At the HSE12s level, Ag4In4Te7Se in P1 (remark: doubtful: it includes the strain energy of another functional's geometry) shows an energy of mixing ΔE<sub>mix</sub> (reference states: AgInTe<sub>2</sub> and AgInSe<sub>2</sub>, both in space group P21) of 2.584 meV/atom.
According to HSE12s, AgInSeTe in P2<sub>1</sub>, no. 4 (remark: doubtful: it includes the strain energy of another functional's geometry) has an energy of mixing ΔE<sub>mix</sub> (reference states: AgInTe<sub>2</sub> and AgInSe<sub>2</sub>, both in space group P21) of 13.18 meV/atom.